Calculated properties

Calculations on the initial uptake of bis(tert-butylimido)bis(dimethylamido)molybdenum after the inhibitor 3-hexyne (100 Pa; a layer with a one-molecule gap in each cell wherever it stays) on bare TiN(100) versus amorphous SiO2 with 4.1 OH per nm² (precursor at 10 Pa) with transition-state theory on optB88-vdW//r2SCAN+rVV10 (no better than guessing on published processes) (remark: r2SCAN+rVV10 missed its lab check on sticking probabilities; first steps on ideal surfaces, not a film's selectivity; one patch of a glass that a learned potential made; the limits are for a further step that takes 1 s or no time; the slab has a lower form; this approach missed its lab check on selectivity; uptake on SiO2 may be too high; uptake on TiN(100) is rough) yield a lower limit of log10 of the uptake rate on TiN(100) over that on SiO2 at 150 °C of -17.0, a lower limit of log10 of the uptake rate on TiN(100) over that on SiO2 at 250 °C of -18.2, a lower limit of log10 of the uptake rate on TiN(100) over that on SiO2 at 350 °C of -18.9, an upper end of the estimated range of log10 of the TiN(100)-to-SiO2 uptake rate ratio at 150 °C of -14.6, an upper end of the estimated range of log10 of the TiN(100)-to-SiO2 uptake rate ratio at 250 °C of -14.0 and an upper end of the estimated range of log10 of the TiN(100)-to-SiO2 uptake rate ratio at 350 °C of -13.5.